Computed values

BeSe [F-43m], cleavage on the (111) plane, with a stepped cut in a cell of 7.31 × 7.31 Å at 60°
functional: HSE06 on r2SCAN geometries
remark: not checked against measurements; may depend on the slab's thickness
relaxed work of separation (both faces together, for the lowest structure found in r2SCAN): 1.566 J/m²

HfC [No. 225], brittle cleavage parallel to the (100) crystallographic plane, hafnium and carbon in the top layer of each fracture surface, split between planes spaced 2.32 Å apart
functional: PBEsol on rescaled r2SCAN geometries
remark: not checked against measurements
relaxed work of separation (both faces together, in the 1×1 cell): 3.89 J/m²
rigid work of separation (both faces together, unrelaxed): 4.10 J/m²
peak traction (in rigid separation, estimated at r2SCAN's peak opening): 32.0 GPa

Ir [No. 225], cleavage along a (111) plane doped with Cd at Ir sites, Cd coverage 3.91 atoms nm⁻² or 1 per 4 primitive 1×1 cells, no net cell charge, cleavage through a 2.22 Å interlayer gap
functional: DFT (r2SCAN)
remark: not checked against measurements
relaxed work of separation (both faces together): 4.11 J/m²

Bi [No. 166], brittle cleavage parallel to the (11-20) crystallographic plane, A7 phase, cleavage across the 2.27 Å interlayer gap
functional: DFT (r2SCAN)
remark: not checked against measurements; may depend on the slab's thickness
relaxed work of separation (both faces together, in the 1×1 cell): 0.970 J/m²

Rh [No. 225], cleavage along a (111) plane doped with Os at Rh sites, Os coverage 4.0 atoms nm⁻² or 1 per 4 primitive 1×1 cells, no net cell charge, cleavage through a 2.19 Å interlayer gap
functional: PBEsol on rescaled r2SCAN geometries
remark: not checked against measurements; may be of another magnetic state
relaxed work of separation (both faces together): 5.15 J/m²

NiSi [No. 62], brittle cleavage parallel to the (110) crystallographic plane, MnP-type, setting with b < a < c, corrugated cleavage surface, interlock depth 0.40 Å, both faces terminated by silicon
functional: PBEsol on rescaled r2SCAN geometries
remark: not checked against measurements
relaxed work of separation (both faces together, in the 1×1 cell): 4.13 J/m²

HfSi2 [No. 63], brittle cleavage parallel to the (110) crystallographic plane, C49 structure, axes c < a < b, cut between atomic planes 0.70 Å apart, with Si outermost on both sides, reconstructed in a cell of 3.64 × 15.05 Å
functional: RPBE on rescaled r2SCAN geometries
remark: not checked against measurements; may be of another magnetic state; may depend on the slab's thickness; the slab may have begun to change phase, so it may depend on the thickness
relaxed work of separation (both faces together, for the lowest structure found in r2SCAN): 3.09 J/m²

Si [No. 194], brittle cleavage parallel to the (10-10) crystallographic plane, lonsdaleite-type (2H) structure, cleaved between planes 2.21 Å apart
functional: DFT (r2SCAN)
remark: not checked against measurements
relaxed work of separation (both faces together, in the 1×1 cell): 2.66 J/m²
rigid work of separation (both faces together, unrelaxed): 3.09 J/m²
peak traction (in rigid separation): 23.5 GPa
opening at the peak traction: 0.6 Å
rigid work of separation per broken bond: 2.34 eV